Au (Fm-3m), S on Au's site at the top of the slip by 1/6[11-2] on (111) | r2SCAN meta-GGA | Bader charge of S at the site nearest the fault plane -0.34 e | dNN(S), site closest to fault plane 2.495 Å | Q_Bader(S), far from the fault -0.34 e | nearest-neighbor distance of S far from the fault 2.504 Å | ΔV_rel at a site remote from the fault plane 4.2 Å^3
gaseous NH2F⁻, doublet, in loosely held pieces, anion of: fluoroamine | ωB97X-D3(BJ) | Hirshfeld partial charge on nitrogen -0.38 e | lowest H Hirshfeld atomic charge 0.04 e | highest Hirshfeld charge on any H atom 0.06 e | Hirshfeld partial charge on fluorine -0.72 e | Hirshfeld ρs(N) 0.91 | lowest Hirshfeld spin population (Nα − Nβ) on one H atom 0.04
V_O–H complex near the a-HfO2/a-InGaZnO4 interface, distance from interface 1 into the amorphous HfO2: 1.1 Å | r2SCAN meta-GGA (remark: one site in one model; a metastable level in HSE06; the passivant doesn't stay bonded at the defect; includes a wider rearrangement of the stack; its depth differs with its charge; the same calculation in HSE06 missed its lab check) | thermodynamic charge-state transition energy (+2/+1) measured from the valence band top of amorphous InGaZnO4 0.87 eV
gas-phase silyl-transfer TS leading from the reactants InCl3 and SiH2Cl2 to the products In(SiHCl2)Cl2 and HCl, singlet-state reaction | ωB97X-D3(BJ) | imag. freq. (abs. value) 1214 cm^-1 | length of the extra indium-hydrogen bond connecting the two reaction partners 1.99 Å | MBO of the extra In–H bond between the two reactants 0.14 | total Hirshfeld charge of the reactant 1 fragment -0.05 e
gas-phase ion-pair formation e⁻ + PH2(NEt2) → PH2⁻ + NEt2⁺ (rearranged) + e⁻ | B2GP-PLYP-D3(BJ)//ωB97X-D3(BJ) (remark: not checked against measurements) | thermodynamic threshold (T = 0 K) 6.66 eV
4H-carborundum (P63mc, No. 186), pair made of a carbon-on-silicon antisite and a titanium substitutional on silicon, 4H polytype, charge 0, C1 symmetry, local vibrational mode: the 3rd highest of 5 found about its light atoms, in a phonon gap | r2SCAN meta-GGA (remark: its lab check passed, but had no case like this; the defect has a further local mode, which wasn't calculated) | harmonic vibrational frequency 692 cm^-1 | harmonic frequency with ¹³C substituted for ¹²C at the defect C atom 688 cm^-1 | ω_harm (¹²C → ¹³C at one C 1.69 Å from defect C) 686 cm^-1
hydrogenated amorphous SiCN with 39 atomic percent hydrogen (simulated as Si36N22C28H54), reaction Si-C + HCl → Si-Cl + H-C of one molecule with one Si-C bond, attack at the Si of one SiN1C3 unit, 1.87 Å bond taken as typical, leaving C attached to 2 H and 2 Si at 105°, 113° and 117° to this bond | r²SCAN on r²SCAN+rVV10 geometries (remark: barely checked against measurements; the glass is a bond-switching model; probably about 0.2 eV too low, to judge by coupled cluster on molecules; the highest of 2 saddles) | reaction barrier measured from the free molecule and the empty glass 2.08 eV | Ea (from the molecule's lowest state next to the bond) 2.23 eV
amorphous In-Ga-Zn-O (In:Ga:Zn = 2:2:1), Ga atom (bonded to 4 O; 3.61 Å from the defect) at interstitial H (charge +1; as a hydroxyl; nearest metals In at 2.6 Å, Ga at 2.6 Å, In at 2.7 Å, Ga at 2.7 Å and Ga at 3.0 Å) | r2SCAN meta-GGA (remark: not checked against measurements; a learned potential made the glass; without the cell's charged background, about 0.2 eV higher per unit of positive charge; with the core hole its sign may differ) | initial-state ΔBE(Ga 1s) vs. the Ga mean in the defect-free film 0.18 eV | Ga 1s binding energy shift in the initial-state approximation, relative to the same atom without the defect 0.05 eV
diffusion of the Si vacancy along the coincidence interface of B20 CoSi(001) with Ti(0001), commensurate 6:15 supercell, rotated 0°, with Ti strained 3.4%/-0.5% | DFT (PBEsol) (remark: the same calculation in r2SCAN missed its lab check; an idealized interface; metastable, as the host can rebuild around the defect; not relaxed in its magnetic state; the interface was relaxed in a higher electronic state) | migration barrier along [010] 1.71 eV
hydrogen interstitial (H_i) in amorphous In-Ga oxide with In:Ga = 2:1, in charge state +1, bonded as H–O(In)3 with O–In distances 2.15, 2.20, 2.25 Å, next O 1.98 Å from H | r2SCAN meta-GGA (remark: a learned potential made the glass; this method's wavenumbers just missed their lab check) | calculated harmonic O-H stretch frequency 3336 cm^-1 | oxygen–hydrogen bond length 0.986 Å | H Bader charge 0.61 e
zinc-blende BP (F-43m), vacancy on P's site, charge +1, no free-carrier scattering | HSE06 (partly with r²SCAN force constants) + T-matrix and Boltzmann transport (remark: the same calculation in r2SCAN missed its lab check on dopants that give free carriers; from a small supercell, whose images affect the defect strongly; a lower structure may have been missed; this charge state may not be the stable one) | phononic thermal conductivity at 300 K with 1 × 10¹⁷ defects per cubic centimeter 532 W/(m·K) | kL (300 K, defect conc. 1e18 cm⁻³) 503 W/(m·K) | κph (T = 300 K, n_def = 1 × 10¹⁹ cm⁻³) 360 W/(m·K) | kph (300 K, defect conc. 1e20 cm⁻³) 152 W/(m·K) | phononic thermal conductivity at 300 K with 1 × 10²¹ defects per cubic centimetre 48.6 W/(m·K)
[Au(NH3)(H2O)]⁺ cation in water, linear, S = 0 | ωB97M-V/SMD//B3LYP-D4 with 12 explicit outer waters | sum of IAO charges on the outer-shell water molecules 0.22 e
As in place of one W atom 2.2 Å below the W(110) surface | rev-vdW-DF2 (remark: this method missed its lab check on pure metals) | reaction energy of As-for-W substitution by AsH3 gas, with 3/2 H2(g) and solid W as by-products 1.01 eV | ΔE_seg (this site minus the equivalent site at 4.4 Å depth) 0.22 eV
wurtzite aluminium nitride, pair made of a carbon substitutional on nitrogen and hydrogen in an interstitial position, charge +1, spin 1/2, about Cs symmetry, nucleus: N with 4 Al at 1.84 to 1.92 Å, 3.18 Å from the atom with the most spin | HSE06 hybrid DFT | p-orbital spin population in the atom's PAW sphere 0.035 electrons
gaseous Ga(CF3)2⁻, singlet, anion of: bis(trifluoromethyl)gallium | ωB97X-D3(BJ) | zero-point energy EZP 0.674 eV
the gas-phase reaction Zn(OtBu)2 + H2S → Zn(OtBu)(SH) + tBuOH | CCSD(T)//PBE0-D3(BJ) (remark: not checked against measurements; the reactants first form a complex; the barrier from the reactants' complex may be much higher) | HTS − ΣH(separated reactants) at 298 K, one step -16.3 kJ mol⁻¹
ZnInGaO4 (IGZO) (R3m, No. 160), vanadium substitutional on gallium | DD-RSH-CAM (remark: this method missed its lab check on levels) | zero-phonon line for hole capture in charge state 0 2.82 eV | relaxation energy for hole capture in charge state 0 1.28 eV | average vibrational quantum for hole capture by a center of charge 0 76 meV | HR factor S, lower limit (h⁺ capture, charge state 0) 16.8 | classical barrier ΔEb for non-radiative hole capture in the 0 charge state 0.46 eV | peak emission energy Eem for hole capture at charge 0 (if radiative) 1.54 eV
diamond (carbon), substitutional iridium | r²SCAN with HSE06 band edges | highest stable charge state 1 e | lowest stable net charge -1 e
gas-phase dissociation GeH2Ph⁺ → GeHPh⁺ + H | ωB97M-V//ωB97X-D3(BJ) (remark: not checked against measurements) | dissociation energy at 0 K 3.48 eV
reaction Ta((CH3)3CN)(N(CH3)2)3(g) + 4 SiH3Cl(g) → TaSi2(s) + CH3C(CH2)CH3(g) + 2 CH3NCH2(g) + 2 SiCl2(g) + 2 HCN(g) + 19/2 H2(g) | ωB97M-V with measured sublimation enthalpies and rev-vdW-DF2's formation energy of the solid (remark: this method missed its lab check) | change in enthalpy on reaction, ΔH, at 298 K 7.83 eV
CoSi2 (cobalt disilicide), (553) surface plane, fluorite structure, unreconstructed, stoichiometric, vicinal to (111), terraces terminated by a complete Si-Co-Si trilayer, most stable edge termination in PBEsol at mid-range chemical potentials, lowest-coordinated atom 6-fold Co | DFT (PBEsol) (remark: not checked against measurements) | surface formation energy 1.9 J/m²
amorphous In-Ga-Zn-O (In:Ga:Zn = 3:1:1), In atom (bonded to 6 O; 3.92 Å from the defect) at an O vacancy holding one H (charge +1; as H on metal; the missing O was bonded to 2 In and 1 Ga; nearest metals Ga at 1.6 Å, In at 2.2 Å, In at 2.6 Å, In at 3.2 Å and In at 3.6 Å) | r2SCAN meta-GGA (remark: such values missed their lab check, which had only other elements; a learned potential made the glass; the sign means little, as η is near 1) | ¹¹⁵In quadrupole coupling C_Q (eQV_zz/h) -164 MHz | asymmetry parameter of the nuclear quadrupole interaction 0.95
cubic zinc-blende AlN with 25% of the cations substituted by Mg and 8.33% by Mo, σ = 0, single SQS configuration, Al32Mg12Mo4N48 | DFT-LDA (remark: not checked against measurements) | relative energy (wurtzite phase = 0) 6.0 meV per formula unit
single-atom B adsorbate on the Ir(111) facet | rev-vdW-DF2 (remark: this method missed its lab check) | E_f (vs. BH3(g), H2(g)) -1.48 eV